- monoclinic HfO2 (space group P21/c, monoclinic), interstitial Ta (Ta_i), net spin 0 μB at charge +1 and 1 μB at charge 0: DD-r2SCAN (remark: a lower electronic state was found; the carrier changes its orbital on the way; such barriers missed their lab check, and real ones can be far lower) Marcus electron-capture barrier, q = +1 0.03 eV
- diamond cubic Si (space group Fd-3m), interstitial Ir, net spin 0 μB at charge +1 and 1 μB at charge 0: HISS (remark: the spin is unsure; other motions may carry the capture; such barriers missed their lab check, and real ones can be far lower) Marcus electron-capture barrier, q = +1 1.24 eV
- wurtzite GaN (space group P63mc), interstitial Rh, net spin 1 μB at charge +2 and 2 μB at charge +1: HSE06 (remark: such barriers missed their lab check, and real ones can be far lower) Marcus electron-capture barrier, q = +2 0.23 eV, Marcus barrier height for hole trapping at the defect with charge +1 0.12 eV
- α-quartz SiO2 (space group P3221), interstitial Si, net spin 0 μB at charge +4 and 1 μB at charge +3, in a metastable form at charge +3: HISS (remark: one charge is never the lowest (negative U); an unsure charge correction; the carrier changes its orbital on the way; one vibration describes it poorly; from an extrapolated curve; such barriers missed their lab check, and real ones can be far lower) Marcus electron-capture barrier, q = +4 0.13 eV, Marcus barrier height for hole trapping at the defect with charge +3 0.00 eV